First-principles data

HSE06, with the vacuum from r2SCAN+rVV10 predicts that the (110) surface of AlTl<sub>2</sub>Se<sub>2</sub>Br [I-4m2] has an ionisation energy by HSE06 of 5.59 eV and an electron affinity by HSE06 at the most stable face of 3.82 eV.
HSE06, with the vacuum from r2SCAN+rVV10 gives the (001) surface of matlockite-type BiOI (against: InP) an ionisation energy by HSE06 of 6.95 eV and an electron affinity by HSE06 of 4.62 eV.
HSE06, with the vacuum from r2SCAN+rVV10 predicts that the (100) surface of ThTeF<sub>2</sub> [P2<sub>1</sub>/m] has an ionisation energy by HSE06 of 4.86 eV and an electron affinity by HSE06 at the most stable face of 2.47 eV.
HSE06, with the vacuum from r2SCAN+rVV10 predicts that the (001) surface of V<sub>2</sub>UO<sub>8</sub> [C2/m] has an ionisation energy by HSE06 of 9.43 eV and an electron affinity by HSE06 at the most stable face of 6.04 eV.
HSE06, with the vacuum from r2SCAN predicts that the (11-20) surface of Th<sub>2</sub>O<sub>2</sub>NF [R3m] has an ionisation energy by HSE06 of 4.59 eV and an electron affinity by HSE06 of 0.05 eV.
HSE06, with the vacuum from r2SCAN+rVV10 predicts that the (0001) surface of GaZnAsI [P6<sub>3</sub>/mmc] has an ionisation energy by HSE06 of 4.12 eV and an electron affinity by HSE06 at the most stable face of 2.69 eV.
HSE06, with the vacuum from r2SCAN+rVV10 predicts that the (100) surface of HfZrO<sub>8</sub>Te<sub>2</sub> [P2<sub>1</sub>] has an ionisation energy by HSE06 of 6.45 eV and an electron affinity by HSE06 at the most stable face of 1.47 eV.
HSE06, with the vacuum from r2SCAN+rVV10 gives the (100) surface of Sn<sub>2</sub>TeO<sub>7</sub> [C222<sub>1</sub>] an ionisation energy by HSE06 of 11.35 eV and an electron affinity by HSE06 of 8.93 eV.
HSE06, with the vacuum from r2SCAN+rVV10 gives the (001) surface of SnSrLi<sub>2</sub>S<sub>4</sub> [I-42m] an ionisation energy by HSE06 of 6.11 eV and an electron affinity by HSE06 of 2.46 eV.
HSE06, with the vacuum from r2SCAN+rVV10 predicts that the (110) surface of TlCl [Pm-3m] has an ionisation energy by HSE06 of 5.88 eV and an electron affinity by HSE06 of 3.15 eV.
HSE06, with the vacuum from r2SCAN+rVV10 predicts that the (001) surface of Hg<sub>2</sub>Br<sub>2</sub>ClF [Cm] has an ionisation energy by HSE06 of 7.80 eV and an electron affinity by HSE06 of 4.75 eV.
HSE06, with the vacuum from r2SCAN gives the (10-10) surface of 2H delafossite AlCuO<sub>2</sub> an ionisation energy by HSE06 of 6.00 eV and an electron affinity by HSE06 of 2.52 eV.